| crystal | symmetry | case | functional | remark | result |
|---|---|---|---|---|---|
| diantimony triselenide (Sb$_2$Se$_3$) | - | nanosheet, uniaxial strain of +2% parallel to the shortest primitive vector | GGA-PBEsol | - | lateral strain ε$_{lat}$ (in-plane) -1.174 % |
| hafnium tungsten oxide HfWO$_4$ | Pc | +3% strain along [001], no Poisson relaxation | GGA-PBEsol | - | average nearest-neighbor distance ⟨d$_{NN}$⟩ 2.053 Å; shortest W nearest-neighbour distance 1.983 Å; longest W–X distance (X = first-shell neighbor) 2.193 Å |
| GeSi5 | P3m1 | at 1 GPa | PBEsol0 | - | calculated E$_g$^dir 2.850 eV |
| scandium aluminum oxide ScAl$_3$O$_6$ | P$\bar{3}$m1 | at p = 8 GPa | GGA-PBE | - | cell volume per atom 10 Å^3/atom |
| Mo4S3Te5 | Cm | -3.6% uniaxial strain along [010] | r²SCAN+rVV10 | - | cell volume per atom 23 Å^3/atom |
| sodium lithium sulfide Na$_5$LiS$_6$ | Amm2 | at p = 2 GPa | HSE06@PBE | - | calculated E$_g$^dir 2.729 eV |
| 1T-platinum(IV) selenide | - | (0001) in-plane biaxial strain of +3% | PBE+D3(BJ) | without LO-TO splitting | highest phonon wavenumber at q = 0 (without LO–TO splitting) 208 cm-1 |
| Ge5Si3 | R3m | - | LAK | - | hole conductivity effective mass (directional harmonic mean) 0.139 m_0 |